DFT results

According to HSE06 + one-dimensional multiphonon theory, the N vacancy (V_{N}) in wurtzite GaN (net spin moment: 0 μB for charge +1, 1 μB for charge 0) (remark: other routes probably dominate; such values missed their lab check badly, and real capture can be far faster) has an electron capture cross-section σn at room temperature via direct multiphonon emission, defect charge q = +1 before capture of 2.1e-17 cm², an electron capture cross-section σn at 150 K via direct multiphonon emission, defect charge q = +1 before capture of 1.9e-18 cm², an electron capture cross-section σn at 450 K via direct multiphonon emission, defect charge q = +1 before capture of 5.1e-17 cm², a direct multiphonon electron capture coefficient at room temperature for the defect in charge state +1 of 5.5e-10 cm³/s and a thermal activation energy of σn near 300 K, electron capture at q = +1 of 0.07 eV.